With PBE+D3(BJ), we obtain for a 2D slab of monoclinic GeP (C2/m) (2 layers) a mean electron mass of 0.33 electron masses. Calculations on ZnCdSn2O6 (R3) with DFT (PBE) yield a mean electron mass of 0.16 electron masses. With DFT (PBEsol), we obtain for trigonal CsRbPb2Sn2O7 (P3) a mean electron mass of 0.92 electron masses. With RPBE, we obtain for tetragonal ScTaO4 (I41md) a mean electron mass of 0.94 electron masses. Calculations on SiGe5N8 (R-3m) with PBE+D3(BJ) yield a mean electron mass of 0.41 electron masses. Calculations on RbK2AuO (P4/mmm) with DFT (PBEsol) (remark: doubtful: the gap is so narrow that the bands may be inverted) yield a mean electron mass of 0.34 electron masses. With DFT (r2SCAN), we obtain for monoclinic Al12P9Sb2As (Cm) (remark: doubtful) a mean electron mass of 0.33 electron masses. Calculations on Cs2KScH6 (Fm-3m) with revTPSS yield a mean electron mass of 0.81 electron masses. With DFT (PBE), we obtain for trigonal GeSn2SiO8 (P3) a mean electron mass of 0.51 electron masses. Calculations on orthorhombic SnGeSi4 (C2221) with AM05 yield a mean electron mass of 0.27 electron masses. Calculations on tetragonal Cs2LiAgCl4 (P4mm) with DFT (r2SCAN) yield a mean electron mass of 0.40 electron masses. With DFT (PBEsol), we obtain for tetragonal SrPbTi2O6 (I-42m) (remark: doubtful) a mean electron mass of 0.62 electron masses.